BaW₂O₇ (No. 14) by DFT (r2SCAN) → theoretical density 7.56 g/cm^3, decomposition energy ΔE_d (compound minus competing phases) 15 meV per atom, cohesive energy of the solid 6.42 eV atom⁻¹
half-Heusler ZrCoAs by DFT (r2SCAN) → theoretical density 7.65 g/cm^3, decomposition energy ΔE_d (compound minus competing phases) -3 meV per atom, cohesive energy of the solid 5.32 eV atom⁻¹
Co₄NiIr₅(001) surface (No. 13) by DFT (r2SCAN) → specific surface energy 2.54 J/m^2
Mo₇ReSi₁₆(201) surface (No. 123) by DFT (PBEsol) → specific surface energy 2.34 J/m^2
Sr2Cu3O5 (Cmmm) by r2SCAN+U → bulk modulus B_0 115 GPa
Zr₈CoNi₅Pd₃Pb₈(10-14) surface (No. 160) by DFT (PBEsol) → specific surface energy 1.66 J/m^2
Ge2SeS (P3m1) by rev-vdW-DF2 → theoretical density 4.28 g/cm^3
Sr₂Y₂Se₅ (No. 62) by r2SCAN+rVV10 → atomic volume 28.4 Å^3/atom
Cr₅Ge (No. 129), spin polarization neglected by DFT (r2SCAN) → E_form 0.24 eV atom⁻¹
In₂Sn₃Si₂ (No. 1) by DFT (r2SCAN) → decomposition energy ΔE_d (compound minus competing phases) 62 meV per atom, cohesive energy of the solid 3.35 eV atom⁻¹, Fermi-level density of states 0.20 per eV per atom
hexagonal Mn₃Sn by DFT (r2SCAN) → shear modulus G 48 GPa, Young's modulus of elasticity 120 GPa
Cs₃AuPb₂Sn₂ (No. 59) by r2SCAN+rVV10 → bulk modulus B_0 16 GPa